Compound & Space group & Functional & Result \\
\hline
Sr$_7$ZrSi$_6$O$_{21}$ & R-3 & r²SCAN & density-of-states mass of conduction electrons 0.51 m₀; effective density of states at the conduction band edge at 300 K 9.1e+18 cm^-3; spacing of the two lowest CBs 0.30 eV; m$_h$* 5.2 m₀; hole DOS effective mass 7.8 m₀; valence-band effective DOS at 300 K 5.5e+20 cm^-3 \\
TaC10N2H10Cl4 & C2/m & r2SCAN+rVV10 & density-of-states mass of conduction electrons 6.6 m₀; effective density of states at the conduction band edge at 300 K 4.2e+20 cm^-3; CB1–CB2 separation within the CBM spin channel 0.17 eV; m$_h$* 9.7 m₀; hole DOS effective mass 6.2 m₀; valence-band effective DOS at 300 K 3.9e+20 cm^-3 \\
C$_9$H$_6$OS & Pc & r2SCAN+rVV10 & density-of-states mass of conduction electrons 6.5 m₀; effective density of states at the conduction band edge at 300 K 4.1e+20 cm^-3; spacing of the two lowest CBs 0.00 eV; m$_h$* 4.9 m₀; hole DOS effective mass 3.9 m₀; valence-band effective DOS at 300 K 1.9e+20 cm^-3 \\
BaB$_2$S$_4$ & Cc & r²SCAN & density-of-states mass of conduction electrons 2.2 m₀; effective density of states at the conduction band edge at 300 K 8e+19 cm^-3; spacing of the two lowest CBs 0.53 eV; m$_h$* 3.2 m₀; hole DOS effective mass 4.4 m₀; valence-band effective DOS at 300 K 2.3e+20 cm^-3 \\
C$_{13}$H$_{14}$N$_6$O$_3$ & P-1 & r2SCAN+rVV10 & density-of-states mass of conduction electrons 11 m₀; effective density of states at the conduction band edge at 300 K 8.8e+20 cm^-3; spacing of the two lowest CBs 0.01 eV; m$_h$* 16 m₀; hole DOS effective mass 12 m₀; valence-band effective DOS at 300 K 1.1e+21 cm^-3 \\
RbIn$_2$AcBr$_6$ & R3 & r2SCAN+rVV10 & density-of-states mass of conduction electrons 3.5 m₀; effective density of states at the conduction band edge at 300 K 1.7e+20 cm^-3; spacing of the two lowest CBs 0.15 eV; m$_h$* 3.4 m₀; hole DOS effective mass 5.2 m₀; valence-band effective DOS at 300 K 3e+20 cm^-3 \\
Y4MnOSe6 & P63mc & r²SCAN & density-of-states mass of conduction electrons 4.6 m₀; effective density of states at the conduction band edge at 300 K 2.5e+20 cm^-3; CB1–CB2 separation within the CBM spin channel 0.00 eV; m$_h$* 2.2 m₀; hole DOS effective mass 5.3 m₀; valence-band effective DOS at 300 K 3.1e+20 cm^-3 \\
CsAgYBr$_6$ & C2 & r2SCAN+rVV10 & density-of-states mass of conduction electrons 7.4 m₀; effective density of states at the conduction band edge at 300 K 5e+20 cm^-3; CB1–CB2 separation within the CBM spin channel 3.69 eV; m$_h$* 21 m₀; hole DOS effective mass 8.9 m₀; valence-band effective DOS at 300 K 6.7e+20 cm^-3 \\
Na2BaMg(PO4)2 & P-3 & r²SCAN & density-of-states mass of conduction electrons 0.47 m₀; effective density of states at the conduction band edge at 300 K 8e+18 cm^-3; spacing of the two lowest CBs 1.47 eV; m$_h$* 4.3 m₀; hole DOS effective mass 8.5 m₀; valence-band effective DOS at 300 K 6.2e+20 cm^-3 \\
Li2SrCoO4 & I-42m & r2SCAN+U & density-of-states mass of conduction electrons 2.2 m₀; effective density of states at the conduction band edge at 300 K 8e+19 cm^-3; CB1–CB2 separation within the CBM spin channel 0.07 eV; energy distance to the bottom of the conduction band of opposite spin 3.36 eV; m$_h$* 5.0 m₀; hole DOS effective mass 4.5 m₀ \\
SrCrTi(PO$_4$)$_3$ & R3c & r2SCAN+U & density-of-states mass of conduction electrons 9.0 m₀; effective density of states at the conduction band edge at 300 K 6.7e+20 cm^-3; CB1–CB2 separation within the CBM spin channel 0.00 eV; hole DOS effective mass 27 m₀; valence-band effective DOS at 300 K 3.5e+21 cm^-3; VB1–VB2 splitting in the spin channel of the VBM 0.00 eV \\
TlMnBr$_2$Cl & P4/mmm & r2SCAN+U+rVV10 & density-of-states mass of conduction electrons 0.35 m₀; effective density of states at the conduction band edge at 300 K 5.3e+18 cm^-3; CB1–CB2 separation within the CBM spin channel 0.46 eV; m$_h$* 1.7 m₀; hole DOS effective mass 6.3 m₀; valence-band effective DOS at 300 K 4e+20 cm^-3 \\
Ni(H$_3$PO$_4$)$_2$(H$_2$PO$_4$)$_2$ & P-1 & r2SCAN+U+rVV10 & density-of-states mass of conduction electrons 12 m₀; effective density of states at the conduction band edge at 300 K 1.1e+21 cm^-3; CB1–CB2 separation within the CBM spin channel 0.09 eV; energy distance to the bottom of the conduction band of opposite spin 1.24 eV; m$_h$* 12 m₀; hole DOS effective mass 6.6 m₀ \\
C$_{14}$H$_6$BiClN$_2$O$_4$ & P-1 & r2SCAN+rVV10 & density-of-states mass of conduction electrons 4.9 m₀; effective density of states at the conduction band edge at 300 K 2.8e+20 cm^-3; spacing of the two lowest CBs 0.07 eV; m$_h$* 4.0 m₀; hole DOS effective mass 5.3 m₀; valence-band effective DOS at 300 K 3e+20 cm^-3 \\
AgTa(PO$_4$)$_2$ & C2/m & r²SCAN & density-of-states mass of conduction electrons 2.0 m₀; effective density of states at the conduction band edge at 300 K 7e+19 cm^-3; spacing of the two lowest CBs 0.17 eV; m$_h$* 10 m₀; hole DOS effective mass 15 m₀; valence-band effective DOS at 300 K 1.5e+21 cm^-3 \\
LiDyRhSb & F-43m & r²SCAN & density-of-states mass of conduction electrons 1.4 m₀; effective density of states at the conduction band edge at 300 K 4.1e+19 cm^-3; spacing of the two lowest CBs 0.79 eV; m$_h$* 0.32 m₀; hole DOS effective mass 1.9 m₀; valence-band effective DOS at 300 K 6.5e+19 cm^-3 \\
Sr$_2$ZnSb$_2$ & Cmc2$_1$ & r2SCAN+rVV10 & density-of-states mass of conduction electrons 0.44 m₀; effective density of states at the conduction band edge at 300 K 7.4e+18 cm^-3; spacing of the two lowest CBs 0.89 eV; m$_h$* 0.39 m₀; hole DOS effective mass 0.46 m₀; valence-band effective DOS at 300 K 7.7e+18 cm^-3 \\
MgAs$_2$Te$_4$ & R-3m & r2SCAN+rVV10 & density-of-states mass of conduction electrons 1.2 m₀; effective density of states at the conduction band edge at 300 K 3.2e+19 cm^-3; spacing of the two lowest CBs 0.42 eV; m$_h$* 0.84 m₀; hole DOS effective mass 3.2 m₀; valence-band effective DOS at 300 K 1.5e+20 cm^-3 \\
Ba$_3$In$_2$P$_4$ & Pnnm & r2SCAN+rVV10 & density-of-states mass of conduction electrons 0.27 m₀; effective density of states at the conduction band edge at 300 K 3.5e+18 cm^-3; spacing of the two lowest CBs 0.02 eV; m$_h$* 0.49 m₀; hole DOS effective mass 1.2 m₀; valence-band effective DOS at 300 K 3.1e+19 cm^-3 \\
Zn2FeCr3O8 & R-3m & r2SCAN+U & density-of-states mass of conduction electrons 17 m₀; effective density of states at the conduction band edge at 300 K 1.8e+21 cm^-3; CB1–CB2 separation within the CBM spin channel 0.01 eV; m$_h$* 4.1 m₀; hole DOS effective mass 6.3 m₀; valence-band effective DOS at 300 K 3.9e+20 cm^-3 \\
CsB3O5 & P212121 & r²SCAN & density-of-states mass of conduction electrons 0.55 m₀; effective density of states at the conduction band edge at 300 K 1e+19 cm^-3; spacing of the two lowest CBs 0.96 eV; m$_h$* 11 m₀; hole DOS effective mass 10 m₀; valence-band effective DOS at 300 K 8.5e+20 cm^-3 \\
In2NbCl6 & P21/c & r2SCAN+rVV10 & density-of-states mass of conduction electrons 4.5 m₀; effective density of states at the conduction band edge at 300 K 2.4e+20 cm^-3; CB1–CB2 separation within the CBM spin channel 0.00 eV; m$_h$* 11 m₀; hole DOS effective mass 8.2 m₀; valence-band effective DOS at 300 K 5.9e+20 cm^-3 \\
NaZnZr2F11 & C2/m & r²SCAN & density-of-states mass of conduction electrons 14 m₀; effective density of states at the conduction band edge at 300 K 1.4e+21 cm^-3; spacing of the two lowest CBs 0.30 eV; m$_h$* 3.4 m₀; hole DOS effective mass 10 m₀; valence-band effective DOS at 300 K 8.2e+20 cm^-3 \\
La$_2$ZnNiO$_6$ & R-3 & r2SCAN+U & density-of-states mass of conduction electrons 2.6 m₀; effective density of states at the conduction band edge at 300 K 1e+20 cm^-3; spacing of the two lowest CBs 1.28 eV; m$_h$* 1.3 m₀; hole DOS effective mass 6.7 m₀; valence-band effective DOS at 300 K 4.3e+20 cm^-3 \\